| crystal | case | theory | remark | core-level Ir 4f7/2 binding energy (from the Fermi level, calibrated to one measured line) [eV] | core-level Ir 4f7/2 binding-energy shift (relative to the substrate's own line) [eV] | initial-state part of the Ir 4f7/2 shift (relative to the substrate's own line) [eV] | final-state (screening) part of the Ir 4f7/2 shift (relative to the substrate's own line) [eV] |
|---|---|---|---|---|---|---|---|
| bare Ir(111) | surface Ir atom (bonded to H and 9 Ir, and to Si of the adsorbate; 0.1 Å above the adsorbate-free surface's top heavy atom; one of 2 alike) beside reacted SiH2(NMe2)2 (split into C4H12N2Si (on Ir) and 2 × H (on Ir)), coverage 0.98 per nm² | r2SCAN ΔSCF on r2SCAN+rVV10 geometries | its lab check passed, but had no case like this; other products may be lower | 60.51 | -0.30 | -0.50 | 0.20 |